First-principles data

At the HSE06-D3(BJ)//r2SCAN+rVV10 level, the etch step (*Si)SiH(OH)2 + HF(g) → *SiH + SiHF(OH)2(g) (HF breaking the last Si-Si back bond) on Si(111), with one H on each top Si atom (1.15 nm² cell) (remark: its k-points omit Γ, so the gap may be too wide) shows a lowest unoccupied level of the slab (after the step, with any gaseous product gone, relative to vacuum) of -3.43 eV.